Q: What does DFT-r2SCAN give for a (110)-oriented surface of Co7Fe9 (Pm-3m)?
A: The surface energy γ is 2.71 J/m².